When aqueous [Ga(C7H4O3)(H2O)4]⁺ (octahedral, singlet, ligand bound by 1 carboxyl O and 1 phenolic O; ligand, in any protonation state: salicylate) is calculated with ωB97M-V/SMD//B3LYP-D4 with no outer waters, the WBO(Ga–O, ligand phenolic) is 0.54, the Ga–ligand Wiberg bond order (carboxyl O donor) is 0.50, the Ga–O_w Wiberg bond index (min) is 0.35 and the highest WBI among the Ga–H2O bonds is 0.37.